Ba8Rh3RuO16 [I4/mmm] | r2SCAN | free-carrier plasma frequency 1.73 eV | root-mean-square Fermi velocity 2.57 ×10⁵ m/s | resistivity–mean free path product (ρλ) 48.8 ×10⁻¹⁶ Ω m² | min. plasma freq. 0.25 eV | plasma frequency along the direction where it is highest 2.12 eV | resistivity × MFP along the best axis 33.1 ×10⁻¹⁶ Ω m²
CuPt2Se4 [Fd-3m] | r2SCAN | free-carrier plasma frequency 3.18 eV | root-mean-square Fermi velocity 3.61 ×10⁵ m/s | resistivity–mean free path product (ρλ) 19.0 ×10⁻¹⁶ Ω m²
Ti6GaSb [Amm2] | r2SCAN | free-carrier plasma frequency 1.77 eV | root-mean-square Fermi velocity 1.73 ×10⁵ m/s | resistivity–mean free path product (ρλ) 28.9 ×10⁻¹⁶ Ω m² | min. plasma freq. 1.67 eV | plasma frequency along the direction where it is highest 1.86 eV | resistivity × MFP along the best axis 26.8 ×10⁻¹⁶ Ω m²
Mg5Ag4In4 [I4/m] | r2SCAN | free-carrier plasma frequency 6.02 eV | root-mean-square Fermi velocity 9.73 ×10⁵ m/s | resistivity–mean free path product (ρλ) 13.9 ×10⁻¹⁶ Ω m² | min. plasma freq. 5.57 eV | plasma frequency along the direction where it is highest 6.84 eV | resistivity × MFP along the best axis 11.3 ×10⁻¹⁶ Ω m²
RaGa2 [P6/mmm] | r2SCAN | free-carrier plasma frequency 2.65 eV | root-mean-square Fermi velocity 3.64 ×10⁵ m/s | resistivity–mean free path product (ρλ) 30.2 ×10⁻¹⁶ Ω m² | min. plasma freq. 2.11 eV | plasma frequency along the direction where it is highest 2.88 eV | resistivity × MFP along the best axis 26.8 ×10⁻¹⁶ Ω m²
NbNi14Cu [P4/mmm] | r2SCAN | free-carrier plasma frequency 3.39 eV | root-mean-square Fermi velocity 2.08 ×10⁵ m/s | resistivity–mean free path product (ρλ) 12.0 ×10⁻¹⁶ Ω m² | min. plasma freq. 2.66 eV | plasma frequency along the direction where it is highest 3.70 eV | resistivity × MFP along the best axis 10.9 ×10⁻¹⁶ Ω m²
Hf2ZrPd4As4 [Pm] | r2SCAN | free-carrier plasma frequency 0.97 eV | root-mean-square Fermi velocity 2.71 ×10⁵ m/s | resistivity–mean free path product (ρλ) 153 ×10⁻¹⁶ Ω m² | min. plasma freq. 0.73 eV | plasma frequency along the direction where it is highest 1.15 eV | resistivity × MFP along the best axis 97.0 ×10⁻¹⁶ Ω m²
LaRhGe2 [Immm] | r2SCAN | free-carrier plasma frequency 2.80 eV | root-mean-square Fermi velocity 4.14 ×10⁵ m/s | resistivity–mean free path product (ρλ) 28.0 ×10⁻¹⁶ Ω m² | min. plasma freq. 1.50 eV | plasma frequency along the direction where it is highest 4.28 eV | resistivity × MFP along the best axis 12.9 ×10⁻¹⁶ Ω m²
ScNbSnC [P-6m2] | r2SCAN | free-carrier plasma frequency 3.65 eV | root-mean-square Fermi velocity 4.21 ×10⁵ m/s | resistivity–mean free path product (ρλ) 18.2 ×10⁻¹⁶ Ω m² | min. plasma freq. 1.41 eV | plasma frequency along the direction where it is highest 4.35 eV | resistivity × MFP along the best axis 12.9 ×10⁻¹⁶ Ω m²
Rh5Pt4Ga4 [I4/m] | r2SCAN | free-carrier plasma frequency 2.99 eV | root-mean-square Fermi velocity 2.41 ×10⁵ m/s | resistivity–mean free path product (ρλ) 14.6 ×10⁻¹⁶ Ω m² | min. plasma freq. 2.80 eV | plasma frequency along the direction where it is highest 3.34 eV | resistivity × MFP along the best axis 12.0 ×10⁻¹⁶ Ω m²
Ca2Y3Te6 [C2/m] | r²SCAN+rVV10 | free-carrier plasma frequency 2.62 eV | root-mean-square Fermi velocity 5.63 ×10⁵ m/s | resistivity–mean free path product (ρλ) 41.0 ×10⁻¹⁶ Ω m² | min. plasma freq. 2.33 eV | plasma frequency along the direction where it is highest 2.76 eV | resistivity × MFP along the best axis 37.7 ×10⁻¹⁶ Ω m²
Cu2GaSeS2 [Cc] | r2SCAN | free-carrier plasma frequency 2.72 eV | root-mean-square Fermi velocity 3.37 ×10⁵ m/s | resistivity–mean free path product (ρλ) 24.1 ×10⁻¹⁶ Ω m² | min. plasma freq. 2.39 eV | plasma frequency along the direction where it is highest 3.13 eV | resistivity × MFP along the best axis 18.3 ×10⁻¹⁶ Ω m²
Mn2Ni5Sn [Pbam] | r2SCAN | free-carrier plasma frequency 4.15 eV | root-mean-square Fermi velocity 4.72 ×10⁵ m/s | resistivity–mean free path product (ρλ) 16.3 ×10⁻¹⁶ Ω m² | min. plasma freq. 3.81 eV | plasma frequency along the direction where it is highest 4.60 eV | resistivity × MFP along the best axis 12.0 ×10⁻¹⁶ Ω m²
Sc3Zn4Ga4 [Immm] | r2SCAN | free-carrier plasma frequency 4.47 eV | root-mean-square Fermi velocity 5.37 ×10⁵ m/s | resistivity–mean free path product (ρλ) 14.8 ×10⁻¹⁶ Ω m² | min. plasma freq. 3.77 eV | plasma frequency along the direction where it is highest 5.46 eV | resistivity × MFP along the best axis 10.0 ×10⁻¹⁶ Ω m²
Ba2CuAgAu6 [C2/m] | r2SCAN | free-carrier plasma frequency 2.94 eV | root-mean-square Fermi velocity 4.99 ×10⁵ m/s | resistivity–mean free path product (ρλ) 32.0 ×10⁻¹⁶ Ω m² | min. plasma freq. 2.03 eV | plasma frequency along the direction where it is highest 3.88 eV | resistivity × MFP along the best axis 20.5 ×10⁻¹⁶ Ω m²
Zr2Pd2Bi [P4/mbm] | r2SCAN | free-carrier plasma frequency 3.25 eV | root-mean-square Fermi velocity 4.26 ×10⁵ m/s | resistivity–mean free path product (ρλ) 21.4 ×10⁻¹⁶ Ω m² | min. plasma freq. 2.46 eV | plasma frequency along the direction where it is highest 4.42 eV | resistivity × MFP along the best axis 11.6 ×10⁻¹⁶ Ω m²
PdPtAuZn [F-43m] | r2SCAN | free-carrier plasma frequency 5.91 eV | root-mean-square Fermi velocity 8.56 ×10⁵ m/s | resistivity–mean free path product (ρλ) 13.1 ×10⁻¹⁶ Ω m²
Sc7Sn [Fm-3m] | r2SCAN | free-carrier plasma frequency 1.85 eV | root-mean-square Fermi velocity 2.20 ×10⁵ m/s | resistivity–mean free path product (ρλ) 33.2 ×10⁻¹⁶ Ω m²
Sr6Mg5In [Cmmm] | r2SCAN | free-carrier plasma frequency 3.29 eV | root-mean-square Fermi velocity 4.31 ×10⁵ m/s | resistivity–mean free path product (ρλ) 21.5 ×10⁻¹⁶ Ω m² | min. plasma freq. 3.23 eV | plasma frequency along the direction where it is highest 3.37 eV | resistivity × MFP along the best axis 21.2 ×10⁻¹⁶ Ω m²
La5Ni2As [I4/mcm] | r2SCAN | free-carrier plasma frequency 2.26 eV | root-mean-square Fermi velocity 2.24 ×10⁵ m/s | resistivity–mean free path product (ρλ) 24.2 ×10⁻¹⁶ Ω m² | min. plasma freq. 1.66 eV | plasma frequency along the direction where it is highest 2.51 eV | resistivity × MFP along the best axis 20.6 ×10⁻¹⁶ Ω m²
BaMnGe [P4/nmm] | r2SCAN | free-carrier plasma frequency 0.63 eV | root-mean-square Fermi velocity 2.00 ×10⁵ m/s | resistivity–mean free path product (ρλ) 282 ×10⁻¹⁶ Ω m² | min. plasma freq. 0.23 eV | plasma frequency along the direction where it is highest 0.75 eV | resistivity × MFP along the best axis 200 ×10⁻¹⁶ Ω m²
Sr2Rh3As4 [P4mm] | r2SCAN | free-carrier plasma frequency 3.16 eV | root-mean-square Fermi velocity 4.28 ×10⁵ m/s | resistivity–mean free path product (ρλ) 22.9 ×10⁻¹⁶ Ω m² | min. plasma freq. 0.86 eV | plasma frequency along the direction where it is highest 3.82 eV | resistivity × MFP along the best axis 15.6 ×10⁻¹⁶ Ω m²
Nb4NiSi [I422] | r2SCAN | free-carrier plasma frequency 2.53 eV | root-mean-square Fermi velocity 2.11 ×10⁵ m/s | resistivity–mean free path product (ρλ) 17.6 ×10⁻¹⁶ Ω m² | min. plasma freq. 2.46 eV | plasma frequency along the direction where it is highest 2.66 eV | resistivity × MFP along the best axis 16.1 ×10⁻¹⁶ Ω m²
La5Ni2Sn [I4/mcm] | r2SCAN | free-carrier plasma frequency 2.17 eV | root-mean-square Fermi velocity 2.39 ×10⁵ m/s | resistivity–mean free path product (ρλ) 27.3 ×10⁻¹⁶ Ω m² | min. plasma freq. 1.88 eV | plasma frequency along the direction where it is highest 2.29 eV | resistivity × MFP along the best axis 24.9 ×10⁻¹⁶ Ω m²
Mg2Ru2In [Cmmm] | r2SCAN | free-carrier plasma frequency 3.08 eV | root-mean-square Fermi velocity 4.33 ×10⁵ m/s | resistivity–mean free path product (ρλ) 25.6 ×10⁻¹⁶ Ω m² | min. plasma freq. 2.17 eV | plasma frequency along the direction where it is highest 4.26 eV | resistivity × MFP along the best axis 13.8 ×10⁻¹⁶ Ω m²
Ba2PdPaS5 [Cmc2_1] | r²SCAN+rVV10 | free-carrier plasma frequency 1.65 eV | root-mean-square Fermi velocity 3.24 ×10⁵ m/s | resistivity–mean free path product (ρλ) 58.8 ×10⁻¹⁶ Ω m² | min. plasma freq. 0.13 eV | plasma frequency along the direction where it is highest 2.55 eV | resistivity × MFP along the best axis 25.1 ×10⁻¹⁶ Ω m²
Zr12TaIn3 [P4/mmm] | r2SCAN | free-carrier plasma frequency 2.53 eV | root-mean-square Fermi velocity 2.53 ×10⁵ m/s | resistivity–mean free path product (ρλ) 20.6 ×10⁻¹⁶ Ω m² | min. plasma freq. 2.30 eV | plasma frequency along the direction where it is highest 2.63 eV | resistivity × MFP along the best axis 18.4 ×10⁻¹⁶ Ω m²
Ti3GaC [P2/m] | r2SCAN | free-carrier plasma frequency 2.86 eV | root-mean-square Fermi velocity 2.85 ×10⁵ m/s | resistivity–mean free path product (ρλ) 18.6 ×10⁻¹⁶ Ω m² | min. plasma freq. 2.43 eV | plasma frequency along the direction where it is highest 3.57 eV | resistivity × MFP along the best axis 12.8 ×10⁻¹⁶ Ω m²
Sr3CuSn3 [C2/m] | r2SCAN | free-carrier plasma frequency 2.38 eV | root-mean-square Fermi velocity 4.76 ×10⁵ m/s | resistivity–mean free path product (ρλ) 43.1 ×10⁻¹⁶ Ω m² | min. plasma freq. 1.74 eV | plasma frequency along the direction where it is highest 3.17 eV | resistivity × MFP along the best axis 26.2 ×10⁻¹⁶ Ω m²
SmCoGa2 [Cmmm] | r2SCAN | free-carrier plasma frequency 1.87 eV | root-mean-square Fermi velocity 2.14 ×10⁵ m/s | resistivity–mean free path product (ρλ) 33.4 ×10⁻¹⁶ Ω m² | min. plasma freq. 1.33 eV | plasma frequency along the direction where it is highest 2.48 eV | resistivity × MFP along the best axis 20.0 ×10⁻¹⁶ Ω m²
CaCuSn2 [Cmcm] | r2SCAN | free-carrier plasma frequency 4.71 eV | root-mean-square Fermi velocity 8.05 ×10⁵ m/s | resistivity–mean free path product (ρλ) 18.8 ×10⁻¹⁶ Ω m² | min. plasma freq. 4.27 eV | plasma frequency along the direction where it is highest 5.42 eV | resistivity × MFP along the best axis 14.9 ×10⁻¹⁶ Ω m²
Ta3WMn4 [Pmmm] | r2SCAN | free-carrier plasma frequency 4.25 eV | root-mean-square Fermi velocity 5.59 ×10⁵ m/s | resistivity–mean free path product (ρλ) 15.5 ×10⁻¹⁶ Ω m² | min. plasma freq. 3.63 eV | plasma frequency along the direction where it is highest 4.60 eV | resistivity × MFP along the best axis 13.2 ×10⁻¹⁶ Ω m²